First-principles data

orthorhombic Mg2S3SeSn2 (space group Pmm2, orthorhombic) by GW (G0W0@r2SCAN) → calculated smallest direct gap 1.045 eV
rhombohedral F6GaV (space group R-3, rhombohedral) by DFT (LDA) (remark: doubtful: it relaxed to a cell whose proportions differ from the given one's by over 8%) → volume 10.7 Å³ per atom
orthorhombic BeSe3Te2Zn4 (space group Imm2, orthorhombic), -1% [010] uniaxial strain by PET-OMat-S (machine-learned potential) → volume 24.4 Å³ per atom
Sr2NBr (space group R3m), on the lattice of Ca2NBr by evGW0@PBEsol → calculated smallest direct gap 2.917 eV
CuAl7 (space group Cmmm) by DFT-PBEsol → density of states within about 0.2 eV of the Fermi level 0.344 states/eV per atom
GaAl2N2As (space group I-4m2) by DFT (LDA) → volume 13.8 Å³ per atom
trigonal Br6HgInRb (space group P312, trigonal), keeping the CsHgInBr6 lattice by DFT-PBEsol → lowest optical phonon at the zone centre (negative if imaginary) 27.38 cm⁻¹, mean electronic relative permittivity 3.367, long-wavelength refractive index (mean over directions) 1.835
TiAgSn (space group P63/mmc) by MACE-MPA-0 (machine-learned potential) → lowest optical phonon at the zone centre (negative if imaginary) 14.59 cm⁻¹